Computed values

Calculations on the reaction PH2C(CH3)3(g) → PHC(CH3)3* + H* (dissociative adsorption; PHC(CH3)3 goes to the Si rest atom and H to the Si adatom) at an adatom and the nearest rest atom (bare Si and bare Si) on clean (111) surface of silicon in its 2×2 adatom reconstruction (1.54 nm² surface cell) with r2SCAN+rVV10 yield a transition-state interatomic distance of the P–Si bond made in the reaction of 2.31 angstrom, a transition-state interatomic distance of the H–Si bond made in the reaction of 1.91 angstrom, a transition-state interatomic distance of the P–H bond broken in the reaction of 1.62 angstrom and a lower bound on the size of the imaginary frequency along the reaction coordinate at the TS of 330 cm-1.